At the r2SCAN with HSE06 band edges level, TiSi in contact with Si(110), with interfacial W (remark: this method failed its lab check) shows an n-type Schottky barrier of 0.45 eV and a p-type Schottky barrier of 0.67 eV.

According to r2SCAN+rVV10 with HSE06 band edges, TiO2(112) [I41/amd] contacted by cubic ThTe(100) (remark: this method failed a lab check: a barrier's change between two metals on one substrate) has an n-type Schottky barrier of 0.10 eV and a p-type Schottky barrier of 3.49 eV.

According to r2SCAN with HSE06 band edges, Ga in contact with SiGe(110) (remark: this method failed a lab check: a barrier's change between two contacts on one III–V crystal; this method failed a lab check: a barrier's change between two nitrides or other such compounds on Si or Ge) has an n-type Schottky barrier of 0.85 eV and a p-type Schottky barrier of 0.18 eV.

At the r2SCAN+rVV10 with HSE06 band edges level, P4/mmm SrNb4O6(001) on P-43n Ag3PO4(100) (remark: this method failed a lab check: a barrier's change between two metals on one substrate) shows an n-type Schottky barrier of 1.01 eV and a p-type Schottky barrier of 0.75 eV.

According to r2SCAN with HSE06 band edges, Er in contact with SiGe(110) (remark: 4f levels left out) has an n-type Schottky barrier of 0.53 eV and a p-type Schottky barrier of 0.50 eV.

According to r2SCAN+rVV10 with HSE06 band edges, rhombohedral CuRhO2(01-12) contacted by cubic LiGa(100) (remark: this method failed a lab check: a barrier's change between two metals on one substrate) has an n-type Schottky barrier of 1.17 eV and a p-type Schottky barrier of 1.12 eV.

According to r2SCAN+rVV10 with HSE06 band edges, a film of Co(0001) on Li-terminated γ-LiAlO2-type LiAlO2(101) has an n-type Schottky barrier of 2.07 eV.

At the r2SCAN with HSE06 band edges level, Hf2Si on Si(001), with segregated Ba (remark: this method failed its lab check) shows an n-type Schottky barrier of 0.37 eV and a p-type Schottky barrier of 0.75 eV.

According to r2SCAN with HSE06 band edges, MoNi3 in contact with 3C-SiC(001) (remark: this method failed its lab check) has an n-type Schottky barrier of 0.88 eV and a p-type Schottky barrier of 1.34 eV.

According to r2SCAN with HSE06 band edges, GdSi on Si(001) (remark: this method failed its lab check; 4f levels left out) has an n-type Schottky barrier of 0.33 eV and a p-type Schottky barrier of 0.79 eV.

At the r2SCAN+rVV10 with HSE06 band edges level, a film of W(110) on Al2O3(0001) (corundum type) shows an n-type Schottky barrier of 4.87 eV. In experiments on W on Al2O3, the Schottky barrier for electrons is 3.9 eV (film, STM hot-electron injection).

According to r2SCAN with HSE06 band edges, HfB2 in contact with diamond(110) (remark: this method failed its lab check) has an n-type Schottky barrier of 4.14 eV and a p-type Schottky barrier of 1.16 eV.

At the r2SCAN+rVV10 with HSE06 band edges level, orthorhombic PbO(100) contacted by hexagonal Hf3Al3C5(0001) (remark: this method failed a lab check: a barrier's change between two metals on one substrate) shows an n-type Schottky barrier of 0.30 eV and a p-type Schottky barrier of 2.60 eV.

At the r2SCAN+rVV10 with HSE06 band edges level, cubic Cs2TeCl6(100) contacted by TaN(10-10) [P-6m2] (remark: this method failed a lab check: a barrier's change between two metals on one substrate) shows an n-type Schottky barrier of 2.64 eV and a p-type Schottky barrier of 0.55 eV.

According to r2SCAN+rVV10 with HSE06 band edges, Pt(111) on Ti-ended PbTiO3(100) (tetragonal perovskite structure) has an n-type Schottky barrier of 1.52 eV.

According to r2SCAN with HSE06 band edges, MnSi in contact with AlN(0001) (remark: this method failed its lab check) has an n-type Schottky barrier of 2.26 eV and a p-type Schottky barrier of 3.35 eV.

According to r2SCAN with hybrid band edges, Be0.5Hf0.5O0.91N0.39 on monolayer MoS2 (remark: a learned potential made the glass; this method failed its lab check) has a conduction-band offset ΔEc (Be0.5Hf0.5O0.91N0.39 minus MoS2) of 2.311 eV and a valence-band offset ΔEv (barrier for holes from MoS2 into Be0.5Hf0.5O0.91N0.39) of 0.383 eV.

At the r2SCAN+rVV10 with HSE06 band edges level, a film of Cu(111) on cubic perovskite-type KMgF3(110) shows an n-type Schottky barrier of 3.50 eV.

At the r2SCAN+rVV10 with HSE06 band edges level, R-3c LaCuO3(01-12) on P42/nmc HfO2(001) (remark: this method failed a lab check: a barrier's change between two metals on one substrate) shows an n-type Schottky barrier of 3.59 eV and a p-type Schottky barrier of 2.72 eV.

According to r2SCAN with HSE06 band edges, Ba on Si(111) has an n-type Schottky barrier of 0.38 eV and a p-type Schottky barrier of 0.74 eV.

At the r2SCAN+rVV10 with HSE06 band edges level, monoclinic V2O5(001) contacted by cubic Al(111) (remark: this method failed a lab check: a barrier's change between two metals on one substrate) shows an n-type Schottky barrier of 0.30 eV and a p-type Schottky barrier of 2.53 eV.

According to r2SCAN+rVV10 with HSE06 band edges, Pnma SrRuO3(100) on Cmce P(010) (remark: this method failed a lab check: a barrier's change between two metals on one substrate) has an n-type Schottky barrier of 0.41 eV and a p-type Schottky barrier of -0.02 eV.

According to r2SCAN with HSE06 band edges, Rh2Si in contact with SiGe(001) has an n-type Schottky barrier of 0.78 eV and a p-type Schottky barrier of 0.25 eV.

At the r2SCAN+rVV10 with HSE06 band edges level, hexagonal MoTe2(0001) contacted by orthorhombic TaB(001) (remark: this method failed a lab check: a barrier's change between two metals on one substrate) shows an n-type Schottky barrier of 0.25 eV and a p-type Schottky barrier of 0.96 eV.

According to r2SCAN with HSE06 band edges, ZrAl3 in contact with O-terminated diamond(001) (remark: this method failed its lab check) has an n-type Schottky barrier of 2.83 eV and a p-type Schottky barrier of 2.47 eV.

According to r2SCAN+rVV10 with HSE06 band edges, a film of Cu(001) on zircon-type YVO4(110) has an n-type Schottky barrier of 0.35 eV.

At the r2SCAN+rVV10 with HSE06 band edges level, trigonal CaZn2P2(0001) contacted by hexagonal MnSb(10-11) (remark: this method failed a lab check: a barrier's change between two metals on one substrate) shows an n-type Schottky barrier of 0.80 eV and a p-type Schottky barrier of 0.70 eV.

According to r2SCAN with HSE06 band edges, RhSn2 in contact with β-Ga2O3(001) (remark: this method failed its lab check) has an n-type Schottky barrier of 0.61 eV and a p-type Schottky barrier of 3.57 eV.

At the r2SCAN+rVV10 with HSE06 band edges level, orthorhombic La3TaO7(100) contacted by tetragonal MnPt(110) (remark: this method failed a lab check: a barrier's change between two metals on one substrate) shows an n-type Schottky barrier of 2.23 eV and a p-type Schottky barrier of 2.69 eV.

At the r2SCAN+rVV10 with HSE06 band edges level, a film of Pd(001) on rutile-type MgF2(100) shows an n-type Schottky barrier of 3.13 eV.

At the r2SCAN+rVV10 with HSE06 band edges level, trigonal ZrSe2(0001) contacted by hexagonal Pd2Si(0001) (remark: this method failed a lab check: a barrier's change between two metals on one substrate) shows an n-type Schottky barrier of 0.15 eV and a p-type Schottky barrier of 0.69 eV.

According to r2SCAN+rVV10 with HSE06 band edges, P213 CoSi(111) on P-3m1 CaO2H2(0001) (remark: this method failed a lab check: a barrier's change between two metals on one substrate) has an n-type Schottky barrier of 0.98 eV and a p-type Schottky barrier of 5.16 eV.